Simulation summary

| Compound | Symmetry | System | Method | Remark | Result |
|---|---|---|---|---|---|
| gaseous GaMe(CF3)⁺ | - | singlet, cation of: methyl(trifluoromethyl)gallium | ωB97X-D3(BJ) | - | shortest Ga-C distance (center to ligand) 1.907 Å; longest Ga-C distance (center to ligand) 2.021 Å; C-Ga-C angle 180 degrees |
| α-cristobalite SiO2(101) slab terminated by 2.4 Me3SiO and 2.4 OH groups per nm² of surface | - | surface O atom (bonded to H and Si, and to In of the adsorbate; 3.4 Å below the adsorbate-free surface's top heavy atom) beside intact adsorbed InMe3, coverage 0.61 per nm² | r2SCAN+rVV10 | one of several forms of this termination | bond length O-H 0.97 Å; bond length O-Si 1.65 Å; bond length O-In (to the adsorbate) 2.42 Å |
| Te(tBu)2 adsorbed on hydroxylated α-Al2O3(0001), with 15.3 bridging OH per nm² | - | coverage 0.73 per nm², intact | r2SCAN+rVV10 | - | deformation energy of the surface 0.05 eV; deformation energy of the adsorbate 0.02 eV; interaction energy of the deformed adsorbate and surface -0.90 eV; nonlocal dispersion term of the adsorption energy -0.50 eV |
| aqueous HF etch reaction that breaks the Ga-O bond of [Ga(OH)3-OSi(OH)3]⁻ (Ga-silicate model cluster) | - | 3 further explicit waters, etchant at 1 mol/L, a path on which the metal first binds the new group | ωB97M-V/SMD//B3LYP-D4 | this method missed its lab check; the metal has fewer neighbors than in many solids, so may react far more easily than its film; the metal may hold too few waters; ωB97M-V's barriers on metals are below measured ones; forms with a further bridge, which can be much lower, were left out | Gibbs energy barrier at 25 °C (largest rise from the reactants or any minimum reached first) 56.7 kJ/mol; log10 of the Eyring rate per bond in s⁻¹ (25 °C, 1 mol/L of etchant) 2.9 |
| NbNiB2 | #62 | r2SCAN structure, axes b < a < c | LAK + Boltzmann transport with a constant mean free path | not checked against measurements | transverse orbital magnetoresistance Δρ/ρ (averaged over three axes, with field times mean free path at 100 T nm) 1.9 %; transverse orbital magnetoresistance Δρ/ρ (averaged over three axes, with field times mean free path at 1000 T nm) 42 %; longitudinal orbital magnetoresistance Δρ/ρ (averaged over three axes, with field times mean free path at 100 T nm) 0.72 %; longitudinal orbital magnetoresistance Δρ/ρ (averaged over three axes, with field times mean free path at 1000 T nm) 15 % |
| the aqueous cleavage of the Si-N bond of Si(NH2)3-N(CH3)SiH3 (a cluster model of SiCN) by acid hydrolysis with H3O⁺ | - | 3 further explicit waters, etchant at 1 mol/L, associative path | PBE0-D3(BJ)/SMD//B3LYP-D4 | this method missed its lab check; probably overstates the barrier, as another protonated group would leave first; ωB97M-V's Si-N barriers are far below those from measured etch rates | Gibbs energy barrier at 25 °C (largest rise from the reactants or any minimum reached first) 66.0 kJ/mol; log10 of the Eyring rate per bond in s⁻¹ (25 °C, 1 mol/L of etchant) 1.2 |
| diamond cubic Si | #227 | interstitial C atom next to an interstitial H atom (C_i–H_i), charge 0, spin 1/2, about C1 symmetry, nucleus: Si with 1 C at 1.84 Å and 2 Si at 2.28 Å, with the most spin | DD-PBE0 on HSE06 geometries | the isotropic part lacks core polarization | isotropic ²⁹Si hyperfine coupling a -137 MHz; axial ²⁹Si hyperfine coupling b (A∥ = a + 2b) -43.3 MHz |
| TaBr adsorbate on Al3Ta(110), Al-terminated | - | - | rev-vdW-DF2 | - | net Bader charge on the adsorbate -0.93 e; work function change on adsorption (one adsorbate per 1.4 nm²) 0.43 eV; highest harmonic wavenumber of the adsorbate 258 cm-1 |
| reaction Ni(iPr-amd)2* → Ni(CH3CH(CH3)NC(CH2)NCH(CH3)CH3)(iPr-amd)* + H* on Ni/Si-terminated NiSi(111) precovered with 2.6 Si per nm² | - | 1.54 nm² cell, iPr-amd: N,N'-diisopropylacetamidinate | harmonic transition-state theory on rev-vdW-DF2 | this method missed its lab check on clean surfaces' barriers; may be too fast, as any rise to the separated fragments isn't counted | log10 of the reaction probability per collision from the gas (300 °C) -0.8 |
| substrate-free ZrO2 film 6 cation layers thick, cut parallel to the (100) plane of the antipolar Pbca crystal | - | indexed on a 10.1 × 5.3 × 5.1 Å cell, 2×1 cell, bare | LDA on r2SCAN+rVV10 geometries | not checked against measurements | surface energy (mean of both faces) 1.91 J/m2; energy relative to the bulk monoclinic (P21/c) phase 558.9 meV per cation; energy of the crystal that it was cut from relative to the bulk monoclinic (P21/c) phase 26.4 meV per cation; magnitude of the difference between its faces' vacuum levels 0.00 eV |
| second transition state in the aqueous cleavage of the Si-O bond of Si(OH)2F-OSiH3 (a cluster model of SiO2) by NH2OH (by its O) | - | 3 further explicit waters, etchant at 1 mol/L, associative path; at this point: H transfer | ωB97M-V/SMD//B3LYP-D4 | - | Si-O Wiberg bond order (bond to the leaving group) 0.44; intrinsic atomic orbital charge on the central Si 1.90 e; intrinsic atomic orbital charge on the leaving O -0.91 e |
| transfer of OH from adsorbed Mo(OH) to the Mo(110) surface, leaving a Mo adatom | - | - | RPBE//rev-vdW-DF2 | this method puts whole depositions too far uphill | reaction energy (each species adsorbed separately) -0.25 eV |